Computed values

Crystal; Symmetry; Case; Method; Result; measured
body-centered cubic elemental sodium; -; external pressure of 4 GPa; DFT (PBEsol); "density of states within about 0.2 eV of the Fermi level 0.389 states/eV per atom; mean Fermi velocity 11.38 10⁵ m/s; shear modulus (Hill average) 4.88 GPa; Young's modulus (Hill average) 13.58 GPa; elastic constant C11 22.79 GPa; elastic constant C12 19.93 GPa"; "Na (Im-3m) at ambient pressure: shear modulus 2.53 GPa; Na (bcc, Im-3m) at ambient pressure: Young's modulus 6.8 GPa, C11 7.69 GPa (single crystal, 299 K, adiabatic), C12 6.22 GPa (single crystal)"
trigonal TaWMoP3; P3m1; -; optB86b-vdW; density of states within about 0.2 eV of the Fermi level 0.464 states/eV per atom; -